First-principles data

When a Si_In center (next to 8 In and 4 Sn) in In3Sn4 (I4/mmm) (substitution level 1/15) is calculated with HSE06 (remark: doubtful), the substitution energy is 1.03 eV.

When a B_Al center in In3Ga3Al2P8 (P222) (substitution level 1/4) is calculated with r2SCAN-L (remark: doubtful: it includes the strain energy of another functional's geometry), the substitution energy is 2.02 eV.

We ran LDA on a Se_S center (5-fold site) in SnGe3S2Te2 (Pm) (substitution level 1/8) (remark: doubtful: it includes the strain energy of another functional's geometry) and found that its substitution energy is 0.21 eV.

We ran SOGGA11 on Nb substituting for Ti in TiCoPtAl (R3m) (1 in 8) (remark: doubtful) and found that its substitution energy is 1.15 eV.

When a Ga_Cd center in chalcopyrite cadmium germanium arsenide (I-42d) (substitution level 1/8) is calculated with PET-OMAD-S (machine-learned potential), the substitution energy is -0.08 eV.

We ran HSE06 on a P_C center (site 2 of 2) in Ti5C4N (R-3m) (substitution level 1/16) and found that its substitution energy is 1.55 eV.

When a Bi_Se center (site 2 of 2) in niobium diselenide (NbSe2) (P6_3/mmc) (substitution level 1/32) is calculated with WC (remark: doubtful: it includes the strain energy of another functional's geometry), the substitution energy is 1.87 eV.

We ran HSE06 on an Y_Ca center (site 1 of 2) in Ca2InGaN2 (P4mm) (substitution level 1/8) and found that its substitution energy is -1.87 eV.